* Zr2TiIr3Bi3 (I-4m2): DFT-r2SCAN E_f -0.70 eV atom⁻¹
* Y2ZnAlSiAsO2 (R3m): HSE06 with spin-orbit coupling where it matters, at 300 K density of states effective mass for electrons mde with the HSE06 hybrid functional 1.05 m₀